At the r2SCAN, with independent particles level, ScAlB3 in Cmcm shows an imaginary part of the film's refractive index at 365 nm of 2.02 and a n (film, λ = 365 nm) of 3.08.
At the r2SCAN with the gap of HSE06, with independent particles level, YAl3N4 in Cm shows an imaginary part of the film's refractive index at 365 nm of 0.00 and a n (film, λ = 365 nm) of 2.36.
At the r2SCAN, with independent particles level, GdZnGa in P6₃/mmc shows an imaginary part of the film's refractive index at 365 nm of 2.26 and a n (film, λ = 365 nm) of 2.57.
At the r2SCAN, with independent particles level, Hf3AlN in Cmcm shows an imaginary part of the film's refractive index at 365 nm of 2.19 and a n (film, λ = 365 nm) of 2.53.
At the r2SCAN with the gap of HSE06, with independent particles level, La₂Sn₂O₇ in Fd3̄m shows an imaginary part of the film's refractive index at 365 nm of 0.00 and a n (film, λ = 365 nm) of 2.09.
According to r2SCAN+rVV10, with independent particles, Cu₂SiTe₂Se in Imm2 has an imaginary part of the film's refractive index at 365 nm of 1.62 and a n (film, λ = 365 nm) of 3.37.
At the r2SCAN+U with the gap of HSE06, with independent particles level, Cd₂Mn₃O₈ in C2/m shows an imaginary part of the film's refractive index at 365 nm of 0.10 and a n (film, λ = 365 nm) of 2.89.
At the r2SCAN+U with the gap of HSE06, with independent particles level, Mg₈V₅O₁₆ in P1 shows an imaginary part of the film's refractive index at 365 nm of 0.07 and a n (film, λ = 365 nm) of 1.95.
According to r2SCAN, with independent particles, Na₅Pd₂Tl₅ in C2/m has an imaginary part of the film's refractive index at 365 nm of 2.34 and a n (film, λ = 365 nm) of 1.07.
According to r2SCAN, with independent particles, B2 TiCo in Pm-3m has an imaginary part of the film's refractive index at 365 nm of 3.61 and a n (film, λ = 365 nm) of 3.34.
At the r2SCAN, with independent particles level, Zr₃AlN in Cmcm shows an imaginary part of the film's refractive index at 365 nm of 2.37 and a n (film, λ = 365 nm) of 2.51.
According to r2SCAN, with independent particles, TiPd2 in I4/mmm has an imaginary part of the film's refractive index at 365 nm of 3.82 and a n (film, λ = 365 nm) of 3.41.
According to r2SCAN, with independent particles, Sc₃Zn₃O in Fd3̄m has an imaginary part of the film's refractive index at 365 nm of 2.11 and a n (film, λ = 365 nm) of 2.50.
According to r2SCAN, with independent particles, Hf₂Pd₂Au in Cmcm has an imaginary part of the film's refractive index at 365 nm of 1.86 and a n (film, λ = 365 nm) of 3.23.
According to r2SCAN, with independent particles, LiSr₂Ge in R3m has an imaginary part of the film's refractive index at 365 nm of 1.69 and a n (film, λ = 365 nm) of 1.44.